Computed values

Task: estimate the GGA-PBE result for a (110) slab of thortveitite-type Mg2As2O7 (d_slab = 5.2 Å) (remark: doubtful: the cells may differ in a second way, such as a distortion that only some of them made, so their differences needn't come from the stated change).
Answer: γ_surf 0.5 J/m2

Q: What does optB88-vdW give for a neutral Lu vacancy defect (VLu) in fluorite-type LuH2 in #225 (in the hydrogen-rich limit, using a cell of 24 atoms)?
A: The E_form is 1.0 eV.